Simulation summary

- ScFeGe (space group I4/mmm, no. 139): SevenNet-0 (machine-learned potential) (remark: doubtful: it relaxed to a cell whose proportions differ from the given one's by over 8%) formation energy -0.65 eV per atom
- NiPd5C2 (space group C2, no. 5): GGA-PBEsol formation energy 0.14 eV per atom
- Ni2Ga2Al (space group P-3m1, no. 164): LDA (remark: doubtful: it includes the strain energy of another functional's geometry) formation energy -0.55 eV per atom
- Cr4N (space group Fdd2, no. 43): GAM (remark: doubtful: it includes the strain energy of another functional's geometry) formation energy 0.28 eV per atom
- Hf3ScGe4Sb4 (space group I4mm, no. 107): TM (remark: doubtful: it includes the strain energy of another functional's geometry) formation energy -0.62 eV per atom
- Ga4B2As5Sb (space group P3m1, no. 156): SCAN+rVV10 formation energy -0.01 eV per atom
- FeCo3Ga4 (space group P4/mmm, no. 123): PET-OMat-S (machine-learned potential) formation energy -0.22 eV per atom
- NiCuTe (space group P4/nmm, no. 129): HSE (remark: doubtful: it includes the strain energy of another functional's geometry) formation energy -0.18 eV per atom
- Y4Cu4O4Se3S (space group I4mm, no. 107): r²SCAN formation energy -2.21 eV per atom
- Cs4Au2Cu2TeSe2S (space group P1, no. 1): PET-OMAD-S (machine-learned potential) formation energy -0.69 eV per atom
- TaMoSe4 (space group Cm, no. 8), two-dimensional (2D) nanosheet, 1 layer: GGA-PBEsol (remark: doubtful: it includes the strain energy of another functional's geometry) formation energy -0.75 eV per atom
- VFe5C2 (space group P21, no. 4): GGA-PBEsol formation energy -0.15 eV per atom
- Y4HfC3N2 (space group Cm, no. 8): HSE (remark: doubtful: it includes the strain energy of another functional's geometry) formation energy -0.87 eV per atom
- KTiS2 (space group R3m, no. 160): LDA (remark: doubtful: it includes the strain energy of another functional's geometry) formation energy -1.51 eV per atom
- Ra2Sr4NiPdO10 (space group C2/m, no. 12): GGA-PBEsol formation energy -2.14 eV per atom
- Y2Au2Hg3 (space group C2/m, no. 12): HSE formation energy -0.59 eV per atom
- B3AlNAsP2 (space group Pm, no. 6): r²SCAN formation energy -0.40 eV per atom
- CsRbMg4Hg4As6 (space group Fmmm, no. 69): r²SCAN formation energy -0.46 eV per atom
- Sr2Ga3 (space group Cmcm): SOGGA (remark: doubtful: it includes the strain energy of another functional's geometry) formation energy -0.45 eV per atom
- Mg2CdZnTe4 (space group R3m): mBEEF (remark: doubtful: it includes the strain energy of another functional's geometry) formation energy -0.77 eV per atom
- WMoS2Se2 (space group P2/m): vdW-DF2 (remark: doubtful: it includes the strain energy of another functional's geometry) formation energy -0.55 eV per atom
- Sc2NS (space group P63/mmc, no. 194): PET-MAD-S 1.6 (machine-learned potential) formation energy -2.16 eV per atom
- HfTa5Mo6 (space group Immm, no. 71): r²SCAN+SOC (remark: doubtful: it includes the strain energy of another functional's geometry) formation energy -0.16 eV per atom
- NbSn2TeS3Se2 (space group Cm, no. 8): rev-vdW-DF2 (remark: doubtful: it includes the strain energy of another functional's geometry) formation energy -0.47 eV per atom